{"compound": "2H-niobium disulphide", "system": "substitutional antimony impurity at the niobium site, on 1 of 8 sublattice sites", "method": "HSE06+D3(BJ)", "electronic DOS in a window of about ±0.4 eV centered on the Fermi energy [states/eV per atom]": 0.426}
{"compound": "Ti2FeRh5B2", "space_group": "P4/mbm", "system": "Cu substituting for Rh (14-fold site), 1 in 20", "method": "GGA-PBEsol", "electronic DOS in a window of about ±0.4 eV centered on the Fermi energy [states/eV per atom]": 0.753, "spin polarization near the Fermi level [%]": -30.20, "total magnetic moment per cell [μB]": 14.81, "largest atomic spin magnetic moment [μB]": 3.074}
{"compound": "NbW₂MoTe₈", "space_group": "P3m1, trigonal", "system": "neutral niobium on the tellurium site (site 4 of 8), 36 atoms per supercell, pure elements as reference", "method": "SevenNet-0 (machine-learned potential)", "remark": "doubtful: it includes the strain energy of another functional's geometry", "defect formation enthalpy ΔH_f [eV]": 2.40}
{"compound": "1T'-tantalum(IV) telluride", "system": "substitutional selenium impurity at the tellurium site (site 3 of 3), on 1 of 18 sublattice sites", "method": "HSE06+D3(BJ)", "electronic DOS in a window of about ±0.4 eV centered on the Fermi energy [states/eV per atom]": 0.268}